When Na2ThPbSeS3 (No. 6) is calculated with HSE, the softest optical mode frequency at q = 0 (negative if unstable) is 35.26 cm^-1.

We ran HSE on Ba3CaN2O (No. 123) and found that its softest optical mode frequency at q = 0 (negative if unstable) is -208.6 cm^-1.

We ran HSE on Na2PbCl6 (No. 164) and found that its softest optical mode frequency at q = 0 (negative if unstable) is -63.68 cm^-1.

When ZrTi2AgN (No. 123) (+1% uniaxial strain parallel to [110]) is calculated with HSE, the softest optical mode frequency at q = 0 (negative if unstable) is 118.7 cm^-1.

When Au2AgGa2 (No. 164) is calculated with GGA-PBEsol, the softest optical mode frequency at q = 0 (negative if unstable) is 50.23 cm^-1.

We ran GGA-PBEsol on La2PbSnO6 (No. 148) and found that its softest optical mode frequency at q = 0 (negative if unstable) is 78.09 cm^-1, its ⟨ε∞⟩ is 5.239, its lattice thermal conductivity at room temperature, averaged over x, y and z is 2.151 W/m·K, its κL perpendicular to c at room temperature is 2.260 W/m·K, its directionally averaged lattice thermal conductivity at room temperature without isotope scattering is 2.151 W/m·K and its static refractive index n(0) averaged over directions is 2.289.

We ran r²SCAN on Ca3Hg2P4 (No. 12) and found that its softest optical mode frequency at q = 0 (negative if unstable) is 51.27 cm^-1.

When Hf2Ge (I4/mcm) is calculated with HSE, the softest optical mode frequency at q = 0 (negative if unstable) is 80.50 cm^-1.

When Ba2CrSbO6 (No. 225) is calculated with GGA-PBEsol, the softest optical mode frequency at q = 0 (negative if unstable) is 42.62 cm^-1.

We ran HSE on Ag3Cu (No. 221) and found that its softest optical mode frequency at q = 0 (negative if unstable) is 106.7 cm^-1.

We ran GGA-PBEsol on V2Al (No. 139) and found that its softest optical mode frequency at q = 0 (negative if unstable) is 273.6 cm^-1, its ρph(300 K) in the ab plane is 20.40 micro-ohm cm, its c-axis electron-phonon resistivity at room temperature is 102.2 micro-ohm cm, its electron-phonon coupling strength λ is 0.409 and its mean free path of electrons at room temperature is 3.927 nm.

When Cs3PS3 (R3m) is calculated with BLYP (remark: doubtful: it relaxed to a cell whose proportions differ from the given one's by over 8%), the softest optical mode frequency at q = 0 (negative if unstable) is 21.10 cm^-1.

We ran GGA-PBEsol on Cu3PTe4 (No. 215) and found that its softest optical mode frequency at q = 0 (negative if unstable) is 49.25 cm^-1.

When CaCdCu4 (No. 216) is calculated with GGA-PBEsol, the softest optical mode frequency at q = 0 (negative if unstable) is 101.8 cm^-1, the electron-phonon coupling strength λ is 0.345 and the mean free path of electrons at room temperature is 8.847 nm.

We ran r²SCAN on Cs4SiGeS6 (No. 8) (at 2 GPa) and found that its softest optical mode frequency at q = 0 (negative if unstable) is 25.23 cm^-1.

When chalcopyrite CdGeAs2 (I-42d) is calculated with r²SCAN, the softest optical mode frequency at q = 0 (negative if unstable) is 46.64 cm^-1.

When Pd2Cd5Ag (No. 65) is calculated with GGA-PBEsol, the softest optical mode frequency at q = 0 (negative if unstable) is 40.05 cm^-1.

We ran DFT-LDA on SrCaO2 (No. 123) and found that its softest optical mode frequency at q = 0 (negative if unstable) is 148.7 cm^-1.

We ran GGA-PBEsol on h-TiAl2 ((100)-plane biaxial strain: -3%) and found that its softest optical mode frequency at q = 0 (negative if unstable) is 215.6 cm^-1.

We ran GGA-PBEsol on MnPd2Pt (No. 123) and found that its softest optical mode frequency at q = 0 (negative if unstable) is 132.8 cm^-1.

When Ge5Si3 (No. 8) is calculated with GGA-PBEsol, the softest optical mode frequency at q = 0 (negative if unstable) is 66.55 cm^-1.

We ran HSE on Ag2Cu3Al3 (No. 155) and found that its softest optical mode frequency at q = 0 (negative if unstable) is 36.70 cm^-1.

When CdSiBi2 (I-42d) (+2% uniaxial strain along [100]) is calculated with r²SCAN, the softest optical mode frequency at q = 0 (negative if unstable) is 16.72 cm^-1.

We ran rigid-ion Morse (force field) on SrZn2O3 (No. 71) and found that its softest optical mode frequency at q = 0 (negative if unstable) is 99.02 cm^-1.